r²SCAN gives Si: the Si(001) surface with 1 B, 1 C, 1 Si and 1 H added, structure c951d0 a total energy change from the initial state of -2.07 eV. PBEsol gives SiO2: α-quartz with 1 B and 2 N added, and 1 O and 1 Si removed, structure d4c5d1 a total energy change from the initial state of -1.65 eV. PBEsol predicts that WS2: monolayer WS2 with 4 O added and 1 S removed, structure da6f5a has a total energy change from the initial state of -1.00 eV. r²SCAN gives MoS2: monolayer MoS2 with 2 C and 1 O added, and 2 S removed, structure 4cab3f a total energy change from the initial state of -2.07 eV.